Computed values

| Crystal | Symmetry | Method | Result |
|---|---|---|---|
| La6Bi3PSe2 | C2/m | r²SCAN | density ρ 7.036 g cm⁻³; ⟨dNN⟩ 3.119 Å; lattice constant a 19.66 Å; b-axis lattice constant 4.506 Å; lattice parameter c 9.030 Å; lattice angle β of the conventional cell 103.2 degrees |
| Pb2AlNbO6 | Fm-3m | optB88-vdW | bulk modulus B0 172 GPa |